harmonic transition-state theory on r²SCAN+rVV10//rev-vdW-DF2 predicts that SiCl(ads) + H(ads) → HCl(ads) + Si(ads) on Si-terminated NiSi2(111) (remark: the same calculation in rev-vdW-DF2 missed its lab check on barriers) has a log10 of the forward rate constant in s⁻¹ (200 °C, per site at unit coverages) of -2.2, a log10 of the forward rate constant in s⁻¹ (300 °C, per site at unit coverages) of 0.5, a log10 of the forward rate constant in s⁻¹ (400 °C, per site at unit coverages) of 2.4 and a log10 of the backward rate constant in s⁻¹ (300 °C, per site at unit coverages) of 8.4. harmonic transition-state theory on RPBE//rev-vdW-DF2 gives the elementary step RhO2* + * → RhO* + O* on Rh(211) a log10 of the forward rate constant in s⁻¹ (200 °C) of 10.1, a log10 of the forward rate constant in s⁻¹ (300 °C) of 10.6, a log10 of the forward rate constant in s⁻¹ (400 °C) of 11.0 and a log10 of the backward rate constant in s⁻¹ (300 °C, per site at unit coverages) of 6.9. harmonic transition-state theory on RPBE//rev-vdW-DF2 gives the dissociation of adsorbed cyclo[CH(SiH)CHCHCHCH] into adsorbed Cp and SiH on Si-terminated RhSi(011) (MnP structure, axes b < a < c) a log10 of the forward rate constant in s⁻¹ (200 °C) of 7.3, a log10 of the forward rate constant in s⁻¹ (300 °C) of 8.3, a log10 of the forward rate constant in s⁻¹ (400 °C) of 9.1 and a log10 of the backward rate constant in s⁻¹ (300 °C, per site at unit coverages) of 8.4. harmonic transition-state theory on optB88-vdW//rev-vdW-DF2 gives CH2CH_ad → CH2C_ad + H_ad on TiSi2(021) (C49 phase, Si termination, axes b > c > a) (remark: the same calculation in rev-vdW-DF2 missed its lab check on barriers) a log10 of the forward rate constant in s⁻¹ (200 °C) of 6.1, a log10 of the forward rate constant in s⁻¹ (300 °C) of 7.3, a log10 of the forward rate constant in s⁻¹ (400 °C) of 8.1 and a log10 of the backward rate constant in s⁻¹ (300 °C, per site at unit coverages) of 8.5. harmonic transition-state theory on optB88-vdW//rev-vdW-DF2 gives the reaction HCl* → Cl* + H* on Si-terminated CoSi2(111) precovered with 5.4 SiCl per nm² (periodic surface cell of 1.12 square nanometres) (remark: the same calculation in rev-vdW-DF2 missed its lab check on clean surfaces' barriers) a log10 of the forward rate constant in s⁻¹ (200 °C) of 9.9, a log10 of the forward rate constant in s⁻¹ (300 °C) of 10.3, a log10 of the forward rate constant in s⁻¹ (400 °C) of 10.6, a log10 of the backward rate constant in s⁻¹ (300 °C, per site at unit coverages) of 7.0 and a log10 of the reaction probability per collision from the gas (300 °C, if the layer doesn't block it) of -1.0. harmonic transition-state theory on optB88-vdW//rev-vdW-DF2 gives the reaction CNH2* → NH2* + C* on Hf/N-terminated HfN(100) (remark: the same calculation in rev-vdW-DF2 missed its lab check on barriers; the program warned about an electronic state) a log10 of the forward rate constant in s⁻¹ (200 °C) of 8.9, a log10 of the forward rate constant in s⁻¹ (300 °C) of 9.7, a log10 of the forward rate constant in s⁻¹ (400 °C) of 10.3 and a log10 of the backward rate constant in s⁻¹ (300 °C, per site at unit coverages) of 0.5. harmonic transition-state theory on rev-vdW-DF2 predicts that NH* + O* → OH* + N* on the mixed aluminum–scandium-terminated (111) surface of Al3Sc (remark: this method missed its lab check on barriers) has a log10 of the forward rate constant in s⁻¹ (200 °C, per site at unit coverages) of -3.6, a log10 of the forward rate constant in s⁻¹ (300 °C, per site at unit coverages) of -0.7, a log10 of the forward rate constant in s⁻¹ (400 °C, per site at unit coverages) of 1.3 and a log10 of the backward rate constant in s⁻¹ (300 °C, per site at unit coverages) of 12.3. harmonic transition-state theory on RPBE//rev-vdW-DF2 gives splitting of Si(CH3)2(OH)* into co-products Si(CH3)2* and OH* on the (110) face of tungsten a log10 of the forward rate constant in s⁻¹ (200 °C) of 6.9, a log10 of the forward rate constant in s⁻¹ (300 °C) of 8.0, a log10 of the forward rate constant in s⁻¹ (400 °C) of 8.8 and a log10 of the backward rate constant in s⁻¹ (300 °C, per site at unit coverages) of 7.4. harmonic transition-state theory on optB88-vdW//rev-vdW-DF2 predicts that the reaction cyclo[C(CH3)CH2CH2CHCH]* → MeCpH* + H* on Pt(111) (MeCpH: 1-methylcyclopentadiene) (remark: the same calculation in rev-vdW-DF2 missed its lab check on barriers) has a log10 of the forward rate constant in s⁻¹ (200 °C) of 5.8, a log10 of the forward rate constant in s⁻¹ (300 °C) of 7.0, a log10 of the forward rate constant in s⁻¹ (400 °C) of 7.9 and a log10 of the backward rate constant in s⁻¹ (300 °C, per site at unit coverages) of 4.7. harmonic transition-state theory on r²SCAN+rVV10//rev-vdW-DF2 gives the reaction RuO(tmm)* → RuO* + tmm* on Ru(10-11) (tmm: trimethylenemethane) (remark: the same calculation in rev-vdW-DF2 missed its lab check on barriers; DFT didn't follow the whole path) a log10 of the forward rate constant in s⁻¹ (200 °C) of 5.7, a log10 of the forward rate constant in s⁻¹ (300 °C) of 7.0, a log10 of the forward rate constant in s⁻¹ (400 °C) of 8.0 and a log10 of the backward rate constant in s⁻¹ (300 °C, per site at unit coverages) of 7.8. harmonic transition-state theory on r²SCAN+rVV10//rev-vdW-DF2 predicts that the reaction Ru(acac)2(CO)2* + H* → Ru(acac)(CO)2* + Hacac* on Al-terminated RuAl(100) (Hacac: acetylacetone (enol), acac: acetylacetonate) (remark: the same calculation in rev-vdW-DF2 missed its lab check on barriers; the barrier may be too low, as DFT didn't follow the whole path; the barrier may be far too high, as the path may not begin at the reactant's lowest pose; only an estimate, as no saddle converged) has a log10 of the forward rate constant in s⁻¹ (200 °C, per site at unit coverages) of 4.1, a log10 of the forward rate constant in s⁻¹ (300 °C, per site at unit coverages) of 6.2, a log10 of the forward rate constant in s⁻¹ (400 °C, per site at unit coverages) of 7.7 and a log10 of the backward rate constant in s⁻¹ (300 °C, per site at unit coverages) of -12.8. harmonic transition-state theory on rev-vdW-DF2 predicts that the surface reaction Mo(CH2CHCH2)* + O* ⟶ Mo(CH2CCH2)* + OH* on the Mo(111) slab (remark: this method missed its lab check on barriers) has a log10 of the forward rate constant in s⁻¹ (200 °C, per site at unit coverages) of 0.9, a log10 of the forward rate constant in s⁻¹ (300 °C, per site at unit coverages) of 3.0, a log10 of the forward rate constant in s⁻¹ (400 °C, per site at unit coverages) of 4.4 and a log10 of the backward rate constant in s⁻¹ (300 °C, per site at unit coverages) of 7.8.